Calculated properties

HfO2 in Pca21, Mg on Hf's site next to Ta on Hf's site, charge -2, spin 1/2, about C1 symmetry, nucleus: Ta with 7 O at 1.94 to 2.40 Å, part of the defect and with the most spin; DD-PBE0 on HSE06 geometries (remark: the electron may be partly the host's own); site spin magnetisation (Voronoi-cell integration): 0.699 electrons